Calculated properties

Q: What does PBEsol give for SnSiGe₈C₂ (No. 8)?
A: The electronic density of states near the Fermi level (within about 0.4 eV) is 0.104 states/eV per atom.

Task: estimate the PBE result for ZrTi7Si8 (Pmmm).
Answer: electronic density of states near the Fermi level (within about 0.4 eV) 0.608 states/eV per atom

Q: What does LDA give for TiTaNbO6 (C2/m)?
A: The electronic density of states near the Fermi level (within about 0.4 eV) is 0.343 states/eV per atom.

Task: estimate the rev-vdW-DF2 result for ZnCdCuO₃ (No. 99).
Answer: electronic density of states near the Fermi level (within about 0.4 eV) 0.322 states/eV per atom, spin polarisation in the vicinity of the Fermi level -1.96 % and largest local spin magnetic moment μ_spin 0.105 μB